DFT results

formula, space group, theory, remark, alloy formation enthalpy from the Fm-3m parent compounds SnSe and CaSe [meV per atom]
Ca3SnSe4, Pm-3m, PBEsol, doubtful: the cell and its end members may not have kept one structure, 15.73
CaSn3Se4 (calcium tin selenide), "Pm-3m, #221", HSE06, doubtful, 0.157
CaSnSe2 (calcium tin selenide), "P4/mmm, #123", PET-OMAD-S (machine-learned potential), doubtful: the cell and its end members may not have kept one structure, 0.506